{"formula": "CdSnN2", "sg": "Pna21", "xc": "DFT (r2SCAN)", "magnetic moment [Bohr magnetons per atom]": 0.00}
{"formula": "ScTaN2", "sg": "P6_3/mmc, #194", "xc": "hybrid DFT (HSE06)", "magnetic moment [Bohr magnetons per atom]": 0.00}
{"formula": "ZnMn2Se4", "sg": "Fd-3m, #227", "xc": "DFT (r2SCAN)", "magnetic moment [Bohr magnetons per atom]": 1.14}
{"formula": "alpha-magnesium sulfate", "xc": "HSEsol", "magnetic moment [Bohr magnetons per atom]": 0.00}
{"formula": "Y2Ni4GeP3", "sg": "P4mm, #99", "xc": "DFT (r2SCAN)", "magnetic moment [Bohr magnetons per atom]": 0.00}
{"formula": "NaYI4", "sg": "P2/c, #13", "xc": "DFT (r2SCAN)", "magnetic moment [Bohr magnetons per atom]": 0.00}
{"formula": "Nb2WB2", "sg": "P4/mbm, #127", "xc": "DFT (r2SCAN)", "magnetic moment [Bohr magnetons per atom]": 0.00}
{"formula": "CaCuF4", "sg": "I4/mcm, #140", "xc": "DFT (r2SCAN)", "magnetic moment [Bohr magnetons per atom]": 0.00}
{"formula": "TiRh2", "sg": "Pnma, #62", "xc": "DFT (r2SCAN)", "magnetic moment [Bohr magnetons per atom]": 0.00}
{"formula": "Hf3SnN", "sg": "Cmcm, #63", "xc": "DFT (r2SCAN)", "magnetic moment [Bohr magnetons per atom]": 0.00}
{"formula": "Hf9Re4O3", "sg": "P6_3/mmc, #194", "xc": "r²SCAN+rVV10", "magnetic moment [Bohr magnetons per atom]": 0.00}
{"formula": "ordered Ba0.25Ca0.75NiS2O8", "sg": "C2, #5", "xc": "r²SCAN+U", "magnetic moment [Bohr magnetons per atom]": 0.00}